r2SCAN with spin–orbit coupling run on Cs2Pt3S4 [Fmmm], electrons finished: Seebeck coefficient at 300 K (doping 1e+18 per cm³) = -683 μV/K, Seebeck coefficient at 300 K (doping 1e+19 per cm³) = -485 μV/K, Seebeck coefficient at 300 K (doping 1e+20 per cm³) = -290 μV/K, Seebeck coefficient at 300 K (doping 1e+21 per cm³) = -108 μV/K
r2SCAN with spin–orbit coupling run on BaSeS2 [P-421m], mobile holes (h⁺) finished: Seebeck coefficient at 300 K (doping 1e+18 per cm³) = 590 μV/K, Seebeck coefficient at 300 K (doping 1e+19 per cm³) = 394 μV/K, Seebeck coefficient at 300 K (doping 1e+20 per cm³) = 209 μV/K, Seebeck coefficient at 300 K (doping 1e+21 per cm³) = 85 μV/K
r2SCAN with spin–orbit coupling run on CaSO4 [P6422], electrons finished: Seebeck coefficient at 300 K (doping 1e+18 per cm³) = -437 μV/K, Seebeck coefficient at 300 K (doping 1e+19 per cm³) = -244 μV/K, Seebeck coefficient at 300 K (doping 1e+20 per cm³) = -87 μV/K, Seebeck coefficient at 300 K (doping 1e+21 per cm³) = -21 μV/K
r2SCAN with spin–orbit coupling run on SrHfO3 [R-3c], electrons finished: Seebeck coefficient at 300 K (doping 1e+18 per cm³) = -470 μV/K, Seebeck coefficient at 300 K (doping 1e+19 per cm³) = -280 μV/K, Seebeck coefficient at 300 K (doping 1e+20 per cm³) = -134 μV/K, Seebeck coefficient at 300 K (doping 1e+21 per cm³) = -48 μV/K